DFT (PBEsol) run on (101)-oriented CaPt₅Y₄ surface (P4/mmm), 10.2 Å film finished: workfunction = 3.72 eV
MACE-MPA-0 (machine-learned potential) run on Co₁₀LaZr (Pmmm), neutral interstitial H, 24-atom cell, from the pure elements finished: E_f = -0.15 eV